We ran GGA-PBEsol on LaIn₂BiTe₂S₂ (space group #10) (remark: doubtful: the cell and its end members may not have kept one structure) and found that its energy of mixing from LaIn2BiTe4 and LaIn2BiS4 in the P2/m structure is 30.36 meV/atom.

We ran rigid-ion Morse (force field) on K2NiF4-type Sr₂TiO₄ (+1% biaxial strain parallel to (110)) and found that its lowest optical phonon at the zone centre (negative if imaginary) is 102.4 cm⁻¹.

When the Pt-Ni-Cu-Ru compound Pt₂Ni₂CuRu₃ (space group #69) (-1% biaxial strain parallel to (001)) is calculated with DFT-LDA, the density of states within about 0.2 eV of the Fermi level is 1.498 states/eV per atom.

When 1T-VS₂ (space group #164) (+2.4% [112̄0] uniaxial strain) is calculated with rVV10, the net moment is 0.2 μB per atom.